{"formula": "Ir", "sg": "Fm-3m", "case": "P at a vacancy trap site", "xc": "PBEsol on rescaled r²SCAN geometries", "remark": "not checked against measurements; the small cell strains the interstitial, raising its energy", "log₁₀ cv for 50% P trapping at 100 °C (cv in vacancies per host atom)": -60.4, "log₁₀ cv for 50% P trapping at 400 °C (cv in vacancies per host atom)": -34.5, "log₁₀ cv for 50% P trapping at 800 °C (cv in vacancies per host atom)": -22.5}
{"formula": "uncovered amorphous Al2O3 surface", "case": "reaction Al* + 3 CH3COOH(g) → Al vacancy holding 3 H + Al(CH3COO)3(g) at a top Al atom (originally bonded to 3 O), surface area of 1.11 nm² per cell", "xc": "HSE06-D3(BJ)//r²SCAN+rVV10", "remark": "r2SCAN+rVV10 missed its lab check on which materials etch; one patch of a glass that a learned potential made", "ΔE_rxn per atom removed (overall reaction) [eV]": -2.87}
{"formula": "bixbyite In2O3", "sg": "Ia-3", "case": "interstitial H atom neighboring a missing O atom (H_i–v_O), total spin moment of 1 μB in the +2 charge state and 0 μB in the +1 charge state, with a metastable structure in the +1 charge state", "xc": "r2SCAN", "remark": "one charge is never the lowest (negative U); the pair isn't bound at some charges; the host also self-traps holes; such energies were too low in their lab check", "Eem^vert (h⁺ capture, initial q = +1) [eV]": 1.24}
{"formula": "gas-phase reaction Co(CH2CHCH2)(CO)3 + CH3OH → Co(CH3O)(CO)3 + CH3CHCH2", "xc": "PW6B95-D3(BJ)//ωB97X-D3(BJ)", "remark": "the same calculation in ωB97M-V missed its lab check on activation energies", "ΔH‡ (298 K, singlet path, vs. separated reactants) [kJ/mol]": 97.2}
{"formula": "a single W adatom on Si(100)-(2×1), with one Cl on each dimer atom", "xc": "HSE06//r²SCAN+rVV10", "remark": "the same calculation in r2SCAN+rVV10 missed its lab check on barriers; the adatom is metastable, as it's lower once it enters or rearranges the surface; it may sink or react before it hops; it lies within the top layers, so is no ordinary adatom", "minimum activation energy for surface diffusion by hopping [eV]": 1.517}
{"formula": "exit-channel complex of the gas-phase Ta(CH3)3Cl2 + BH3 → TaH(CH3)2Cl2 + BH2CH3 ligand exchange", "case": "singlet state", "xc": "ωB97X-D3(BJ)", "Ta–H Mayer bond order (longer extra bond linking the reactants)": 0.30, "sum of Hirshfeld atomic charges Σq over the fragment from reactant 1 [e]": 0.05}
{"formula": "the gas-phase addition MoOCl4 + HCl → Mo(OH)Cl5", "xc": "ωB97M-V//ωB97X-D3(BJ)", "remark": "not checked against measurements", "ΔH‡ (298 K, singlet path, vs. separated reactants) [kJ/mol]": 119.2}
{"formula": "cubic O3Sc2", "case": "interstitial H atom (H_i), charge -1, atom: Sc with 6 O at 2.03 to 2.13 Å, 4.1 Å from the defect", "xc": "r²SCAN ΔSCF", "remark": "such values missed their lab check, which had only other elements", "Sc 2p core-level shift relative to the same site in the perfect crystal [eV]": -0.35, "Sc 2p BE shift referenced to the mean over Sc sites in the pristine host [eV]": -0.28, "initial-state component of the scandium 2p XPS chemical shift, referenced to the same crystallographic site in the defect-free host [eV]": -0.36, "final-state contribution to the Sc 2p core-level shift relative to the same site in the perfect crystal [eV]": 0.01}
{"formula": "oxygen-vacancy–nitrogen complex near the interface of an amorphous HfO2 film on amorphous InGaZn4O7", "case": "at a depth of 0.9 Å in amorphous InGaZn4O7 from interface 2", "xc": "HSE06", "remark": "one site in one model", "net spin moment, q = 0 [μ_B]": 1, "shortest bond length of the N atom, to Zn, charge state 0 [Å]": 1.929, "intrinsic atomic orbital (IAO) partial charge of N in charge state 0 [e]": -0.96, "largest atomic Hirshfeld spin population, on N, charge state 0 [μ_B]": 0.72}
{"formula": "AlMe2Cl adsorbed on α-quartz SiO2(0001) with 9.7 F per nm²", "case": "coverage 0.70 per nm², reacted: split into AlCH3FCl (with F from the surface, on F) and CH3 (on Si), 1 Al-C bond opened", "xc": "r²SCAN+rVV10", "remark": "not checked against measurements; counts from the monomer, though the vapour can be largely dimers; other products may be lower", "adsorption energy with surface reaction, referenced to the gas-phase molecule (exothermic negative) [eV]": -1.32}
{"formula": "dissociation of SiH2Cl2* into SiHCl2* and H* on the Si-terminated C54 TiSi2(111) surface precovered with 10.3 Cl atoms/nm²", "case": "in-plane cell area 1.36 nm²", "xc": "harmonic transition-state theory on r²SCAN+rVV10//rev-vdW-DF2", "remark": "the same calculation in rev-vdW-DF2 missed its lab check on clean surfaces' barriers; the surface itself rearranges; the layer rearranges into a higher form than its reference, and a lower one may exist; an adsorbed state may be short-lived; the layer rearranges into a lower form than its reference; the layer has a lower arrangement that the search missed; counts from the reactant's rearranged layer; the top may be too high, as its layer is in a higher form than the reactant's; may include a further rebuilding of the surface", "log10 of the site-normalized backward rate constant in s⁻¹ at unit coverages, 300 °C": -2.5}
{"formula": "Cl dopant at the fcc-Cu Σ17[001](410) STGB", "case": "area per solute atom of 0.79 nm²", "xc": "r2SCAN", "remark": "this method missed its lab check", "min E_seg vs. substitutional solute in bulk Cu (E_seg < 0: segregation favored) [eV]": -1.29}
{"formula": "clean Si(001)-2×1", "case": "reaction AsH3(g) → AsH2* + H* (dissociative adsorption) at the two atoms of one dimer (bare Ge and bare Ge), 2.36 nm² cell", "xc": "r²SCAN+rVV10", "remark": "the adsorbed state is at another site", "ZPE contribution to the surface reaction barrier Ea, referenced to the adsorbed reactant [eV]": -0.09, "zero-point energy correction to the adsorption energy before reaction [eV]": 0.07}
{"formula": "bond-breaking step that turns adsorbed Al(CH3)2F into adsorbed Al(CH3)2 plus fluorine adatom on Al/Ni-terminated NiAl(110)", "xc": "rev-vdW-DF2", "remark": "this method missed its lab check; the top lies below the separated reactants or products", "energy barrier for the surface reaction from the adsorbed initial state [eV]": 0.53, "transition-state energy referenced to the vapor-phase reactant [eV]": -0.74}
{"formula": "B2Nb2Os", "sg": "P4/mnc", "case": "at the r2SCAN equilibrium geometry", "xc": "r²SCAN + Boltzmann transport with a constant mean free path", "remark": "this method missed its lab check; the bands' parts of the mean Hall coefficient nearly cancel, so unequal scattering could change even its sign", "apparent Hall density at T = 295 K based on the magnitude of the average RH [×10²² cm⁻³]": 3.87, "μH(295 K) per nm of mean free path [cm2/V·s]": 0.917}
{"formula": "a free-standing (001) film of 6 cation layers cut from polar orthorhombic (Pca21) HfO2", "case": "polar axis c, at -1.5% biaxial strain, with 1 × (OH⁻ added on the positive face and H⁺ added on the negative face) per 25 Å² cell", "xc": "PBEsol on r²SCAN+rVV10 geometries", "remark": "not checked against measurements; sensitive to the arrangement of H", "E_vac at the face with positive polarisation charge referenced to E_vac at the face with negative polarisation charge [eV]": -0.33}
{"formula": "the aqueous cleavage of the Si-N bond of Si(NH2)2F-NHSiH3 (a cluster model of silicon nitride) by H2PO4⁻", "case": "3 further explicit waters, etchant at 1 mol/L, associative path", "xc": "ωB97M-V/SMD//B3LYP-D4", "remark": "this method missed its lab check; probably overstates the barrier, as another protonated group would leave first; rough, as its top isn't a saddle; ωB97M-V's Si-N barriers are far below those from measured etch rates", "Gibbs energy of activation at 25 °C taken as the largest increase from the reactants or any preceding minimum [kJ/mol]": 49.3, "log10(k_Eyring/s⁻¹) per bond at 25 °C with 1 mol/L etchant": 4.2}
{"formula": "gaseous Hf(OH)4", "case": "name: tetrahydroxohafnium", "xc": "CCSD(T)//ωB97X-D3(BJ)", "remark": "not checked against measurements", "ionisation energy (vertical) [eV]": 11.25, "IE_ad [eV]": 10.63}
{"formula": "•Si≡O3 defect near the interface of SiO2 on Si-strained Si0.5Ge0.5(001)", "case": "3.6 Å into the amorphous SiO2 from interface 2, total charge 0, reaction: Si• + HCl → Si-Cl + H", "xc": "LC-ωPBE + transition-state theory with a kT/h prefactor", "remark": "one path at one site in one model; an end point may not be fully relaxed; not checked against measurements", "log10 of the zero-point-energy-corrected forward reaction frequency in Hz (s⁻¹) at 125 °C": 5.9, "log10 of the zero-point-energy-corrected forward reaction frequency in Hz (s⁻¹) at 400 °C": 9.0, "log10(k_rev/s⁻¹) with zero-point energy correction at 125 °C": -1.7, "log10(k_rev/s⁻¹) with zero-point energy correction at 400 °C": 4.5}
{"formula": "indium-doped wurtzite GaN (33.3% of cation sites)", "case": "(0001) film, +2% biaxial strain, one Ga32In16N48 SQS", "xc": "PBEsol", "remark": "the same calculation in r2SCAN+rVV10 missed its lab check", "high-frequency dielectric constant perpendicular to the c axis": 7.16, "electronic contribution-only relative permittivity ε∞,33, 3 ∥ c": 7.30}
{"formula": "zinc-blende InP", "sg": "F-43m", "case": "W on In's site", "xc": "r²SCAN+rVV10 with HSE06 band edges", "remark": "such peaks were too low in GaN", "emission peak energy for radiative hole capture in charge state 0 [eV]": 1.05}
{"formula": "asymmetric 25.3° tilt grain boundary about [0001], (1 -1 0 0)/(7 -4 -3 0) in hcp Ru", "xc": "PBEsol + Landauer transport", "remark": "the same calculation in r2SCAN missed its lab check", "ASR (area-specific resistance) [fΩ m²]": 0.838, "mean probability of electron backscattering into the (1 -1 0 0) grain for incidence from that grain [%]": 53.2, "mean probability of electron backscattering into the (7 -4 -3 0) grain for incidence from that grain [%]": 55.8, "Landauer G/A [×10¹⁵ S/m²]": 0.6505}
{"formula": "gaseous RhCp(CO)(NCMe)⁺", "case": "doublet, cation of: (acetonitrile)(carbonyl)(cyclopentadienyl)rhodium", "xc": "ωB97X-D3(BJ)", "Hirshfeld charge on Rh [e]": 0.39, "Hirshfeld charge of the cyclopentadienyl ligand [e]": 0.26, "net Hirshfeld charge on coordinated CO [e]": 0.09, "Hirshfeld charge on the acetonitrile ligand [e]": 0.26, "Rh Hirshfeld spin population": 0.60, "Hirshfeld α − β electron population of the cyclopentadienyl ligand": 0.30}
{"formula": "thin melt-quenched SiO2 liner on bcc Mo(211)", "case": "39 atoms/nm² layer, averaged over 2 samples, 146 Å² surface cell", "xc": "LAK + Boltzmann transport", "remark": "the same calculation in r2SCAN missed its lab check; a learned potential made the layer", "1 − p, with p the Fuchs specularity parameter (0 for specular reflection)": 0.724, "dρ/d(1/t) per surface in the thick-film limit, averaged over transport directions [μΩ cm nm]": 8.59, "surface-scattering contribution to the resistivity–thickness product per surface, thick-film limit, current along [1-1-1] [μΩ cm nm]": 7.68, "surface-scattering contribution to the resistivity–thickness product per surface, thick-film limit, current along [01-1] [μΩ cm nm]": 9.49}